{"formula": "NaNbO2", "sg": "P3m1", "xc": "DFT (PBE)", "enthalpy of formation [eV/atom]": -1.67}
{"formula": "tetragonal AlGa2NSb2", "sg": "#119", "xc": "DFT (PBE)", "average DOS within approximately ±0.2 eV of the Fermi level [states/eV per atom]": 0.333}
{"formula": "tetragonal lithium nickel oxide", "sg": "#141", "xc": "MACE-MPA-0 (machine-learned potential)", "volume per atom [Å³ per atom]": 8.7}
{"formula": "monoclinic Zn3CuO4", "sg": "#12", "xc": "SevenNet-l3i5 (machine-learned potential)", "bulk elastic modulus [GPa]": 126}
{"formula": "monoclinic GaIn3Te2Se2", "sg": "#5", "case": "-2.4% uniaxial strain along [001]", "xc": "r2SCAN meta-GGA", "lattice parameter along the a axis [Å]": 10.83, "lattice constant b [Å]": 8.654, "unit-cell edge length c [Å]": 6.569, "density [g/cm^3]": 5.631, "mean nearest-neighbor separation [Å]": 2.702, "minimum distance from In to its nearest neighbors [Å]": 2.606}
{"formula": "cubic In3SrNaP4", "sg": "#215", "xc": "HSEsol", "calculated E_gap [eV]": 0.81}
{"formula": "rhombohedral InCdGaO4", "sg": "#160", "xc": "MACE-MPA-0+D3(BJ) (machine-learned potential)", "volume per atom [Å³ per atom]": 13.1}
{"formula": "cubic PtBe5", "sg": "#216", "xc": "BLYP", "volume per atom [Å³ per atom]": 9.1}